DFT results

At the DFT (r2SCAN) level, Sr₂P₂S₆ (P2₁/c) shows an avg. Bader vol. (Sr) of 19.1 Å³, an avg. Bader vol. (P) of 10.8 Å³ and an avg. Bader vol. (S) of 30.4 Å³.